Calculated properties

Compound	Symmetry	System	Functional	Remark	Lowest zone-center optical phonon frequency (negative if imaginary) [cm⁻¹]
GaInP2	P3m1	-	GFN1-xTB (tight binding)	-	54.47
ClITl2	-	sheet, both in-plane lattice constants changed by +6%	PET-OMAD-S (machine-learned potential)	-	-57.00
Hg2STe	P-4m2	-	PET-OMat-S (machine-learned potential)	-	18.85
HfSe8Ti2Zr	C222	-	SevenNet-l3i5+D3(BJ) (machine-learned potential)	doubtful: it relaxed to a cell whose proportions differ from the given one's by over 8%	-86.15
GeSiN2	P3m1	-	PBE+D3(BJ)	-	146.9
C2HfN2Ti5	C2	-	GFN1-xTB (tight binding)	-	109.9
BrClCuLi	P3m1	-	optB88-vdW	-	24.71
AsGaIn4P4	Imm2	-	MACE-MPA-0 (machine-learned potential)	-	50.59
Pb2SSe	R-3m	+0.75% biaxial strain in the (0001) plane	PBE	-	21.12
cadmoselite (cadmium selenide)	-	+2% strain applied along the [0001] axis	bond-order (force field)	-	56.53
Li2ScInO4	I-4m2	-	PBE	-	120.6
LiH	Fm-3m	-3% uniaxial strain along [110]	LDA	-	623.8